Computed values

a calculation of effective masses (r²SCAN on HSE06's structure, without spin-orbit coupling) run on CdGe₂O₆Sr (space group R3) finished: mean hole effective mass m_h* = 4.47 m₀, m*_DOS,e = 0.28 m₀, smallest principal value of the conduction-band effective mass tensor = 0.29 m₀, electron effective mass in the heaviest direction = 0.29 m₀, vertical energy gap from the conduction band edge to the next band up = 4.10 eV, m*_DOS,h = 13.34 m₀
a calculation of effective masses (r²SCAN on HSE06+D3's structure, without spin-orbit coupling) run on AgScTe₂ (space group P3m1) finished: mean hole effective mass m_h* = 0.29 m₀, m*_DOS,e = 2.05 m₀, smallest principal value of the conduction-band effective mass tensor = 0.67 m₀, electron effective mass in the heaviest direction = 0.74 m₀, vertical energy gap from the conduction band edge to the next band up = 1.27 eV, m*_DOS,h = 0.58 m₀
r²SCAN+rVV10, averaged at 300 K run on Cl₃Mn (space group P3₁) finished: mean hole effective mass m_h* = 1.81 m₀
r²SCAN, averaged at 300 K run on BS₃Tl₃ (space group P2₁/m) finished: mean hole effective mass m_h* = 0.65 m₀
a calculation of effective masses (r²SCAN on HSE06's structure, without spin-orbit coupling) run on AsMgO₆Sb (space group P312) finished: mean hole effective mass m_h* = 4.67 m₀, m*_DOS,e = 0.36 m₀, smallest principal value of the conduction-band effective mass tensor = 0.33 m₀, electron effective mass in the heaviest direction = 0.44 m₀, vertical energy gap from the conduction band edge to the next band up = 2.85 eV, m*_DOS,h = 12.64 m₀
r²SCAN+rVV10, averaged at 300 K run on ordered GaPSe₀.₇₅S₃.₂₅ (space group P1) finished: mean hole effective mass m_h* = 1.80 m₀
r²SCAN+rVV10, averaged at 300 K run on CrIS₄Sb₂ (space group C2/m) finished: mean hole effective mass m_h* = 1.12 m₀
r²SCAN+rVV10, averaged at 300 K run on ClIn₃P₂S (space group Pmn2₁) finished: mean hole effective mass m_h* = 0.36 m₀
a calculation of effective masses (r²SCAN on HSE06's structure, without spin-orbit coupling) run on ordered Ga₁.₅Al₀.₅O₃ (space group R3) finished: mean hole effective mass m_h* = 2.09 m₀, m*_DOS,e = 0.30 m₀, smallest principal value of the conduction-band effective mass tensor = 0.30 m₀, electron effective mass in the heaviest direction = 0.31 m₀, vertical energy gap from the conduction band edge to the next band up = 3.51 eV, m*_DOS,h = 6.68 m₀
r²SCAN+rVV10, averaged at 300 K run on Na₂P₂S₆Tl₂ (space group C2/m) finished: mean hole effective mass m_h* = 0.92 m₀
r²SCAN+rVV10, averaged at 300 K run on NaCaIBr2 (space group C2/m) finished: mean hole effective mass m_h* = 15.91 m₀
a calculation of effective masses (r²SCAN on HSE06's structure, without spin-orbit coupling) run on O₇Si₂Tl₂ (space group C2/m) finished: mean hole effective mass m_h* = 1.41 m₀, m*_DOS,e = 0.33 m₀, smallest principal value of the conduction-band effective mass tensor = 0.29 m₀, electron effective mass in the heaviest direction = 0.40 m₀, vertical energy gap from the conduction band edge to the next band up = 2.91 eV, m*_DOS,h = 2.09 m₀